Calculated properties

Formula  Case  Theory  Remark  Lower limit of log10 of the uptake rate on CoSi2(111) over that on SiO2 (150 °C)  Lower limit of log10 of the uptake rate on CoSi2(111) over that on SiO2 (250 °C)  Lower limit of log10 of the uptake rate on CoSi2(111) over that on SiO2 (350 °C)  Upper limit of log10 of the uptake rate on CoSi2(111) over that on SiO2 (150 °C)  Upper limit of log10 of the uptake rate on CoSi2(111) over that on SiO2 (250 °C)  Upper limit of log10 of the uptake rate on CoSi2(111) over that on SiO2 (350 °C)
bare CoSi2(111), ending in a Si-Co-Si trilayer versus amorphous SiO2 with 4.1 OH per nm²  initial uptake of HfCl4 with no inhibitor, gas-phase precursor at a pressure of 10 Pa  transition-state theory on optB88-vdW//r2SCAN+rVV10 (no better than guessing on published processes)  r2SCAN+rVV10 missed its lab check on sticking probabilities; first steps on ideal surfaces, not a film's selectivity; one patch of a glass that a learned potential made; the limits are for a further step that takes 1 s or no time; the slab has a lower form; this approach missed its lab check on selectivity; uptake on CoSi2(111) may be too high  -6.7  -8.7  -9.9  0.0  0.0  0.0